Compound; Space group; Functional; Net moment [μB per atom]
Fe2Ge; P-62m; DFT-r2SCAN; 1.5
YCo2Ge2; I4/mmm; r2SCAN+rVV10; 0.0
MgHf3N4; R-3m; DFT-r2SCAN; 0.0
CuMg2InS4; I-42m; r2SCAN+rVV10; 0.0
SrNi2(PO4)2; P-1; r2SCAN+U; 0.0
MnFe7; Pmmm; DFT-r2SCAN; 2.8
Mg2ZnN2; I4/mmm; DFT-HSE06; 0.0
InAsTe3; P21/c; DFT-HSE06; 0.0